Calculations on monoclinic AgTeI (C2/m, no. 12) with HSE06 hybrid DFT (remark: doubtful) yield a conduction-band effective mass of 0.24 m_0.
Calculations on a sheet of Hf2Pt3S7Se3 (Cm) (1 layer) with r2SCAN+D3(BJ) yield a conduction-band effective mass of 0.51 m_0.
With DFT-LDA, we obtain for monoclinic BiIn3Se6 (P21/m, no. 11) a conduction-band effective mass of 0.28 m_0.
With GGA-PBEsol, we obtain for trigonal CdGeTeO6 (P312, no. 149) a conduction-band effective mass of 0.25 m_0.
With mBJ, we obtain for Ir4Bi3AsS4 (R3) a conduction-band effective mass of 0.63 m_0.
With r2SCAN meta-GGA, we obtain for orthorhombic Mg2Cd3S4Se (Imm2, no. 44) a conduction-band effective mass of 0.21 m_0.
With rVV10, we obtain for a nanosheet of triclinic HgVO3 (P-1, no. 2) (2 ML) (remark: doubtful) a conduction-band effective mass of 1.68 m_0.
Calculations on monoclinic NaHClBr (Cm, no. 8) with TASK yield a conduction-band effective mass of 0.87 m_0.
With rVV10, we obtain for CdAt2 (R-3m) a conduction-band effective mass of 0.10 m_0.
With GGA-PBEsol, we obtain for tetragonal Zn4SiGeO8 (I-4, no. 82) a conduction-band effective mass of 0.29 m_0.
With r2SCAN meta-GGA, we obtain for monoclinic SnGe2SiTe4S4 (P2, no. 3) a conduction-band effective mass of 0.44 m_0.
With r2SCAN+D3(BJ), we obtain for rhombohedral Sb2SSe2 (R3m, no. 160) a conduction-band effective mass of 0.22 m_0.
With MS-B86bl, we obtain for monoclinic MoPt2S5Te (Cm, no. 8) (remark: doubtful) a conduction-band effective mass of 0.35 m_0.
Calculations on a nanosheet of monoclinic Ge3AsP2 (C2/m, no. 12) (2 ML) with DFT-LDA yield a conduction-band effective mass of 0.28 m_0.
Calculations on monoclinic ScAg3AsPO8 (Cm, no. 8) with r2SCAN meta-GGA yield a conduction-band effective mass of 0.49 m_0.
With WC, we obtain for Na2AgCl3 (I4/mmm) a conduction-band effective mass of 0.38 m_0.
Calculations on orthorhombic Ag4CdHgBr8 (Amm2, no. 38) with r2SCAN meta-GGA yield a conduction-band effective mass of 0.34 m_0.
With optB88-vdW, we obtain for a nanosheet of trigonal HgGaTeI (P3m1, no. 156) (number of layers: 1) a conduction-band effective mass of 0.13 m_0.
Calculations on orthorhombic MgIn2Te4 (magnesium indium telluride) (Ama2, no. 40) with HSE06 hybrid DFT yield a conduction-band effective mass of 0.15 m_0.
With HSE06 hybrid DFT, we obtain for orthorhombic Ga2BiSbO8 (Cmmm, no. 65) a conduction-band effective mass of 0.20 m_0.
With r2SCAN+D3(BJ), we obtain for monoclinic Cu2Ge3O8 (C2/m, no. 12) (remark: not the ground state) a conduction-band effective mass of 3.81 m_0.
With EV93, we obtain for trigonal HfSnPtS6 (P312, no. 149) (remark: doubtful) a conduction-band effective mass of 1.21 m_0.
With r2SCAN meta-GGA, we obtain for Ca2Ge3O8 (C2/m) a conduction-band effective mass of 0.39 m_0.
Calculations on rhombohedral MgCdZn3Te5 (R3m, no. 160) with r2SCAN meta-GGA yield a conduction-band effective mass of 0.12 m_0.
With GGA-PBEsol, we obtain for HfZr3Pt4Ga2Bi2 (C2) a conduction-band effective mass of 0.77 m_0.
Calculations on monoclinic BeCd2ZnTe4 (Cm, no. 8) with HSE06 hybrid DFT yield a conduction-band effective mass of 0.13 m_0.
With GGA-PBEsol, we obtain for a sheet of Nb2Mo2O11 (R-3m) (1 layer) a conduction-band effective mass of 0.55 m_0.
Calculations on cubic ZrAuGa (F-43m, no. 216) with r2SCAN+D3(BJ)-ATM yield a conduction-band effective mass of 0.45 m_0.
With r2SCAN+rVV10, we obtain for monoclinic Ca2AlTaO6 (P21/c, no. 14) a conduction-band effective mass of 1.41 m_0.
With r2SCAN+rVV10, we obtain for orthorhombic ScOCl (scandium oxychloride) (Pmmn, no. 59) (remark: doubtful) a conduction-band effective mass of 1.80 m_0.
With TASK, we obtain for monoclinic AlB3N2P2 (Cm, no. 8) a conduction-band effective mass of 0.84 m_0.
Calculations on monoclinic SrSbO2Cl (P21/m, no. 11) with r2SCAN+rVV10 (remark: doubtful) yield a conduction-band effective mass of 0.91 m_0.